Calculated properties

Compound	System	Method	Remark	Passivation reaction energy (negative if exothermic) exchanging atoms with grey As and Si (Fermi level at mid-gap of Si0.75Ge0.25) [eV]
SiO2 on Si0.75Ge0.25(001) with the in-plane lattice parameter of the Si0.75Ge0.25 fixed to that of Si	Si dangling bond (backed by two Si and one Ge, a centre of the Pb family) with As in place of the Si near the interface, 0.9 Å deep in Si0.75Ge0.25, measured from interface 1	HISS	one site in one model; not checked against measurements	-1.57